First-principles data

According to r2SCAN molecular dynamics, one impact of a neutral 5 eV Cl atom on fluorinated monoclinic HfO2(-111), with 18.3 F per nm² (incident along the normal, aimed at a point 0.1 Å from the highest Hf atom, on a line that passes 0.54 Å from F 1.8 Å above the top and 0.10 Å from Hf at the top, slab at 0 K) (remark: not checked against measurements; one trajectory, not a mean) has a polar emission angle of reflected chlorine, measured from the target normal of 80 deg and a Cl scattering angle on reflection (0 = undeflected) of 100 deg.